Calculated properties

Crystal; Space group; Case; Functional; Remark; PAW-sphere p spin population of the atom [electrons]
quartz (SiO2); No. 154; (Ge(Si) + Ge(Si)) complex, charge -1, spin 1/2, about C1 symmetry, nucleus: O with 1 Si at 1.58 Å and 1 Ge at 1.80 Å, 1.8 Å from the atom with the most spin; hybrid DFT (HSE06); this charge is never the stable one; 0.012
monoclinic HfO2; No. 14; point defect Fe(i), charge 0, spin 1, about C1 symmetry, nucleus: O with 1 Fe at 2.04 Å and 4 Hf at 2.16 to 2.32 Å, 2.04 Å from the atom with the most spin; hybrid DFT (HSE06); -; 0.007